First-principles data

crystal	space group	system	functional	remark	density of states N(E) averaged over approximately E_F ± 0.4 eV [states/eV per atom]
Pt3Si4Zr2	P21/c	neutral vacancy on the silicon sublattice (11-fold site), 36 atoms/cell	r²SCAN	doubtful: the cells may differ in a second way, such as a distortion that only some of them made, so their differences needn't come from the stated change	0.376
GaTi6Zn	Pm-3	-	PBEsol	-	1.124